We ran N12 on Mo5SSe4Te5 (P3m1) (remark: doubtful: it includes the strain energy of another functional's geometry) and found that its energy of formation is -0.33 eV/atom.
We ran r2SCAN meta-GGA on Pb2SO (Pmma) and found that its energy of formation is -0.72 eV/atom.
We ran r²SCAN+rVV10 on ZrWSe4 (Cmm2) and found that its energy of formation is -0.89 eV/atom.
We ran HSE06 hybrid DFT on La5As4Bi (I4/mmm) (remark: doubtful: it includes the strain energy of another functional's geometry) and found that its energy of formation is -1.70 eV/atom.
When NiIr2Mo3 (P-6m2) is calculated with DFT (PBEsol), the energy of formation is -0.08 eV/atom.
When UNaK2I6 (Fm-3m) is calculated with SevenNet-0 (machine-learned potential), the energy of formation is -1.29 eV/atom.
When SnPtZn (F-43m) is calculated with RPA@r²SCAN, the energy of formation is -0.50 eV/atom.
We ran DFT (PBEsol) on In5MnLa (P4/mmm) and found that its energy of formation is -0.25 eV/atom.
We ran vdW-DF-C09 on InMn5 (Cmmm) (remark: doubtful: it includes the strain energy of another functional's geometry) and found that its energy of formation is 0.18 eV/atom.
We ran HSE06 hybrid DFT on Al9Mn3Y (C2/m) (remark: doubtful: it includes the strain energy of another functional's geometry) and found that its energy of formation is 0.07 eV/atom.
When Pb2Ge3Se5 (R-3m) is calculated with DFT (PBEsol), the energy of formation is -0.34 eV/atom.
When Hf3Ti3C4 (P3m1) is calculated with DFT (PBEsol), the energy of formation is -0.75 eV/atom.